Simulation summary

HSE12 run on scandium silver selenide ScAgSe₂ (P3̄m1, No. 164), +1.5% equibiaxial strain in (101̄0) finished: computed band gap = 1.79 eV